Simulation summary

## three-coordinated O vacancy next to the Sn dopant in ZrO₂ (Δμ(O) = −3.9 eV)
VASP (PBEsol, Makov-Payne) results
optical trap depth E_opt for the first electron: 2.61 eV
U_eff: -0.587 eV
binding energy E_b: 0.368 eV